{"compound": "rutile tin(IV) oxide", "space_group": "P42/mnm", "system": "N(O)–V(O) center, lowest-energy structure on the migration pathway", "method": "r2SCAN meta-GGA", "remark": "a rival form or path lies close; not checked against measurements", "relaxation volume (charge +1, Fermi level at the valence band top) [Å³]": 3.0, "relaxation volume (charge +1, Fermi level at the conduction band bottom) [Å³]": 11.6}
{"compound": "gaseous GaH3(py)⁺", "system": "doublet, cation of: trihydrido(pyridine)gallium", "method": "ωB97X-D3(BJ)", "shortest Ga-H distance (center to ligand) [Å]": 1.533, "longest Ga-H distance (center to ligand) [Å]": 1.665, "Ga-N distance [Å]": 1.972, "smallest H-Ga-H angle [degrees]": 59, "largest H-Ga-H angle [degrees]": 131, "smallest H-Ga-N angle [degrees]": 106}
{"compound": "benzaldehyde adsorbed on amorphous SiO2 with 2.1 OSiMe3 and 2.1 OH per nm²", "system": "coverage 0.69 per nm², reacted: C8H9O (with CH3 from the surface, on Si)", "method": "rev-vdW-DF2//r²SCAN+rVV10", "remark": "not checked against measurements; one small patch, and a learned potential made the glass; the surface is metastable, as it has a lower form; other products may be lower", "reactive adsorption energy from the gas (negative if exothermic) [eV]": -1.70}
{"compound": "H_O in the W(110)/m-HfO2(010)/W(110) stack", "system": "site coordinated to 1 Hf and 2 W, 1.5 Å from the electrode's surface plane at interface 1, 9.4×10¹³ cm⁻²", "method": "r2SCAN meta-GGA", "remark": "one site in one model; includes another atom's leaving its site", "number of Bader electrons that the electrode gains from the defect": 0.45, "length of the H atom's shortest bond, to W [Å]": 1.85, "Bader charge of the H atom [e]": -0.58}
{"compound": "surface reaction CH3OH* → CH3O* + H* on the Si-terminated PtSi(011) surface (axes b < a < c)", "method": "RPBE//rev-vdW-DF2", "remark": "not checked against measurements", "reaction energy (each species adsorbed separately) [eV]": -1.54}
{"compound": "Mg-doped polar orthorhombic Hf0.5Zr0.5O2 (Pca2₁) with Mg on 3.12% of cation sites and charge-compensating vacancies on 1.56% of O sites", "system": "zero stress, one Zr16Hf15MgO63 special quasirandom structure (SQS)", "method": "r²SCAN+rVV10", "volume per cation site [Å³]": 33.50, "mean polar displacement of the anions from their fluorite sites [Å]": 0.273}
{"compound": "reaction HBr + GaCl2(AsH2)(H2O) → AsH3 + GaBrCl2(H2O) in aqueous solution", "system": "in pure water, 1 M undissociated molecules, continuum solvation only", "method": "r²SCAN-D4/SMD//B3LYP-D4", "remark": "checked against only a few measurements", "Gibbs energy of reaction at 25 °C [kJ/mol]": -60.5}
{"compound": "Pmmn Cu3Al(100) with 7.6 O atoms per nm², deposited at random and annealed", "system": "mean of 2 samples, 92 Å² surface cell, with the a axis shorter than b", "method": "LAK + Boltzmann transport", "remark": "the same calculation in r2SCAN missed its lab check on pure metals", "diffuseness 1 - p of electron scattering (share of drift momentum lost, 0 if specular)": 0.697, "added resistivity times thickness per surface of a thick film (averaged over current directions) [μΩ cm nm]": 12.31, "added resistivity times thickness per surface of a thick film (current along [001]) [μΩ cm nm]": 12.21, "added resistivity times thickness per surface of a thick film (current along [010]) [μΩ cm nm]": 12.42}
{"compound": "WCl6 adsorbed on the hydrogen-terminated Si0.5Ge0.5(100) surface with a (2×1) dimer reconstruction and a single H on each dimer atom", "system": "molecular adsorption, coverage 0.82 nm⁻²", "method": "r²SCAN+rVV10", "remark": "not checked against measurements; the gap nearly closes, so it's sensitive to the cell and method; one random arrangement of the alloy", "adsorption energy (negative if bound) [eV]": -0.64}
{"compound": "bare Ru(0001)", "system": "reaction Ru(tmm)(CO)3 → Ru(tmm)(CO)2* + CO* (Ru(tmm)(CO)3 = tricarbonyl(trimethylenemethane)ruthenium) at a full inhibitor layer of 3-hexyne (bound by hexyne → C6H9* + ½ H2; 3.2 per nm²), 1.57 nm² cell, gas at 10 Pa", "method": "transition-state theory on r²SCAN+rVV10", "remark": "not checked against measurements; with estimated vibrations", "log10 of the net rate per site in s⁻¹, ignoring competing reactions (150 °C)": -19.5, "log10 of the net rate per site in s⁻¹, ignoring competing reactions (250 °C)": -16.0, "log10 of the net rate per site in s⁻¹, ignoring competing reactions (350 °C)": -13.6}
{"compound": "InGaZnO4:Zr (R3m) at a doping concentration of 7.7×10²⁰ cm⁻³ (6.25% of Zn replaced)", "system": "Ga/Zn layer-ordered crystal, periodic neutral dopants, pristine r2SCAN cell, no SOC", "method": "TASK on r²SCAN geometries", "remark": "not checked against measurements", "Fermi level above the conduction band edge [eV]": 1.317}
{"compound": "vacuum-separated Hf0.5Zr0.5O2 (001) slab containing 6 cation planes and constructed from the non-centrosymmetric orthorhombic structure (space group Pca2_1)", "system": "polar axis c, Hf and Zr in alternate planes, at -3% biaxial strain, bare, faces named by its polarization as cut", "method": "HSE06 on r²SCAN+rVV10 geometries", "remark": "not checked against measurements", "energy of the equally strained crystal that it was cut from relative to the bulk monoclinic (P21/c) phase without strain [meV per cation]": 161.2}
{"compound": "Y on the Hf sublattice at the 180° domain boundary on (010) in polar orthorhombic Hf0.5Zr0.5O2 (Pca2_1, No. 29)", "system": "with the tetragonal pattern kept and the polar layers in register, cations ordered in planes that alternate along c, at -2% biaxial strain across the polar axis, charge -1, defect at (0, 0, 0) of the non-polar parent's cell, one defect per 53 Å² of wall", "method": "r²SCAN+rVV10", "remark": "not checked against measurements; the periodic cell distorts the wall's potential step; uncorrected for its images' field, which can attract the wall", "size of its energy difference between the two domains [eV]": 0.019}
{"compound": "Cl/Cu(111) adlayer system with atomic Cl", "system": "0.9 nm² of surface per periodic cell", "method": "optB88-vdW//rev-vdW-DF2", "mean formation energy per adsorbate (8.9 per nm², against Cl2(g)) [eV]": -1.78, "mean formation energy per adsorbate (10.0 per nm², against Cl2(g)) [eV]": -1.62, "mean formation energy per adsorbate (12.2 per nm², against Cl2(g)) [eV]": -1.00}
{"compound": "diamond (carbon)", "system": "Sb(C) center, charge state q = 0, spin S = 1/2", "method": "HSE06 hybrid DFT", "remark": "rough, as its electronic state depends on the k-points", "distance from Sb to C (the 4 nearest C) [Å]": 1.88}
{"compound": "H-terminated Si(100)-(2×1), one H per surface dimer atom", "system": "inhibitor layer of acetic acid (bound by AcOH + H* → C2H3O2* + H2), cell footprint 1.18 nm²", "method": "rev-vdW-DF2//r²SCAN+rVV10", "remark": "r2SCAN+rVV10 missed its lab check on layers' densities and losses; this layer may not form", "reaction energy per added molecule (from 5.1 to 5.9 per nm²) [eV]": -0.62, "reaction energy per added molecule (from 5.9 to 6.8 per nm²) [eV]": -0.66}